DFT results

Mn3Pb intermetallic (space group P4mm)
functional: PBEsol
volume per atom: 14.7 Å3/atom

ordered Ta1.5Nb1.5In (space group I4mm)
functional: PBEsol
volume per atom: 18.3 Å3/atom

VNi3Si2 (space group P-6m2)
functional: PET-OMat-S (machine-learned potential)
volume per atom: 11.7 Å3/atom

W2SSe2Te (space group P3m1), +1.6% (0001) biaxial strain
functional: r2SCAN+D3(BJ)
volume per atom: 21.5 Å3/atom

C4H10N4S2 (space group P2_1/c)
functional: rVV10
volume per atom: 9.8 Å3/atom

ZnCdGe2As4 (space group P1)
functional: r2SCAN
volume per atom: 23.9 Å3/atom

PrAuO3 (space group R-3c)
functional: r2SCAN
volume per atom: 13.6 Å3/atom

TaMo2S5Te (space group P3m1)
functional: rev-vdW-DF2
volume per atom: 19.3 Å3/atom

ZrPt6Ag intermetallic (space group P4/mmm), +1.2% (001) biaxial strain
functional: PET-OMat-S (machine-learned potential)
volume per atom: 16.4 Å3/atom

Hf3Cu4SiGe (space group P-6)
functional: PBEsol
volume per atom: 14.9 Å3/atom

Cr2NiAu intermetallic (space group P4/mmm)
functional: PET-OMat-S (machine-learned potential)
volume per atom: 12.8 Å3/atom

Co2Rh3Pt2 intermetallic (space group C2/m)
functional: r2SCAN
volume per atom: 13.6 Å3/atom